Calculated properties

formula & space group & case & measured & theory & result \\
\hline
BaAu2SiTe3Se & P1 & -1.6% uniaxial strain along [100] & - & DD-r²SCANH & calculated minimum direct band gap 1.623 eV \\
monoclinic Na2CdGeTe2Se2 & C2, No. 5 & on the lattice of Ag2CdGeTe2Se2 & - & r²SCAN & calculated minimum direct band gap 1.283 eV \\
Cs2Sr2PBi & P4mm & +1.5% biaxial strain in the (100) plane & - & HSE12 & calculated minimum direct band gap 1.594 eV \\
monoclinic AsNO & Cc, No. 9 & on the lattice of PNO & - & r²SCAN & calculated minimum direct band gap 4.026 eV \\
orthorhombic ordered Sc0.25Ga0.25Al0.5N & Cmmm, No. 65 & - & - & B1WC & calculated minimum direct band gap 3.501 eV \\
orthorhombic AgPS3 & Immm, No. 71 & - & - & PBEsol & calculated minimum direct band gap 0.934 eV \\
tetragonal YNbO4 & I4_1/a, No. 88 & - & YNbO4 (C2/c): optical gap = 4.3 eV (luminescence excitation spectrum) & N12-SX & calculated minimum direct band gap 5.939 eV \\
tetragonal Li2RaGeSe4 & I-42m, No. 121 & +0.8% biaxial strain in the (001) plane & - & B3PW91 & calculated minimum direct band gap 2.832 eV; ΔE vs. the undeformed cell 0.569 meV atom⁻¹; mean in-plane normal stress in the tension-positive convention 0.474 GPa \\
MgCdHgZnTe4 & Pm & - & - & GW (G0W0@r²SCAN) & calculated minimum direct band gap 1.705 eV \\
rhombohedral KInC2O6 & R-3, No. 148 & - & - & HSE06 & calculated minimum direct band gap 6.081 eV \\
trigonal ordered Sc0.5Al0.5N & P3m1, No. 156 & at 10 GPa & - & GW (G0W0@HSE06) & calculated minimum direct band gap 3.549 eV \\
monoclinic Cu2CdSnSeTe3 & Cm, No. 8 & +3% uniaxial strain along [010], other dimensions held & - & HSE06 & calculated minimum direct band gap 0.561 eV; ΔE vs. the undeformed cell 6.387 meV atom⁻¹; stress along the uniaxial loading direction (positive for tension) 2.294 GPa \\
GaAsO4 & Cmmm & - & - & HSE06 & calculated minimum direct band gap 2.818 eV \\
triclinic CdAlGaSe3Te & P1, No. 1 & -1.5% biaxial strain in the (100) plane & - & HSE06 & calculated minimum direct band gap 2.544 eV \\
monoclinic LiAg2Ga3O6 (lithium silver gallium oxide) & C2/m, No. 12 & - & - & DSH & calculated minimum direct band gap 3.428 eV \\
monoclinic HfS2 (hafnium sulfide) & C2/m, No. 12 & - & - & GW (G0W0@r²SCAN) & calculated minimum direct band gap 2.100 eV \\
rhombohedral ordered CdS0.2Se0.6Te0.2 & R3m, No. 160 & at 2 GPa & - & TASK & calculated minimum direct band gap 1.323 eV \\
KRbTeSe & P3m1 & - & - & HSE06 & calculated minimum direct band gap 1.910 eV \\
trigonal ordered Mg0.25Hg0.25Zn0.5Te & P3m1, No. 156 & - & - & PBEsol & calculated minimum direct band gap 0.508 eV \\
zinc-blende ZnSe & F-43m, No. 216 & - & band gap = 2.7 eV (p-type) & HSE06 & calculated minimum direct band gap 2.416 eV \\
γ-Sn3N4 & - & - & band gap = 1.6 eV (γ, spinel, direct, approximate) & B3PW91 & calculated minimum direct band gap 1.967 eV \\
rhombohedral Cs3K2AgSb2 (cesium potassium silver antimonide) & R-3m, No. 166 & -4.5% biaxial strain in the (0001) plane, other dimensions held & - & TPSSh & calculated minimum direct band gap 2.139 eV; ΔE vs. the undeformed cell 22.97 meV atom⁻¹; mean in-plane normal stress in the tension-positive convention -2.086 GPa \\
tetragonal LiLaS2 (lithium lanthanum sulfide) & I4_1/amd, No. 141 & - & - & HSE06 & calculated minimum direct band gap 3.252 eV \\
cristobalite-type BPO4 & I-4, No. 82 & at 12 GPa & - & HSE03 & calculated minimum direct band gap 10.59 eV \\
orthorhombic ordered AlP0.25As0.75 & Pmm2, No. 25 & - & - & SOGGA11-X & calculated minimum direct band gap 3.909 eV \\
NiAs-type BaO & P63/mmc & -1% biaxial strain in the (10-10) plane & unstrained BaO (NaCl type, Fm-3m): smallest direct gap = 3.98 eV (single crystal, 2 K, direct gap at X point) & B3PW91 & calculated minimum direct band gap 4.198 eV \\
tetragonal Si3Ge2Sn & I-4m2, No. 119 & -2.4% uniaxial strain along [001] & - & HSE06 & calculated minimum direct band gap 0.687 eV \\
hexagonal FrYO2 (francium yttrium oxide) & P6_3/mmc, No. 194 & - & - & HSE06 & calculated minimum direct band gap 4.301 eV; reciprocal of the direction-averaged inverse hole effective mass 0.849 m_0; shear modulus (VRH average) 41.59 GPa; modulus of elasticity (Hill average) 107.1 GPa; C11 191.5 GPa; C12 58.70 GPa \\
orthorhombic GeTiO4 & Pmmm, No. 47 & - & - & HSE06 & calculated minimum direct band gap 3.113 eV \\
monoclinic Y5InN6 (yttrium indium nitride) & P2/m, No. 10 & +0.8% biaxial strain in the (010) plane & - & DD-RSH-CAM & calculated minimum direct band gap 1.764 eV \\
CdHgZn2Se4 & P3m1 & +4.5% shear strain between [11-20] and [1-100] & - & HSE06 & calculated minimum direct band gap 0.971 eV; ΔE vs. the undeformed cell 3.153 meV atom⁻¹; stress in shear 0.856 GPa \\
monoclinic BeIn2SnAs2P2 & C2, No. 5 & at 3 GPa & - & HSE06 & calculated minimum direct band gap 1.432 eV \\